First-principles data

compound, space group, case, functional, minimum Ar-Co distance [angstrom], distance from Ar to the nearest ideal Co lattice site (vacant) [angstrom], argon hopping distance [angstrom]
Co, Fm-3m, "interstitial Ar (Ar_i) diffusion, ferromagnetic, transition state governing 3D diffusion (highest saddle), Ar bonded to 6 Co, relaxed Co host", RPBE, 2.11, 1.14, 1.26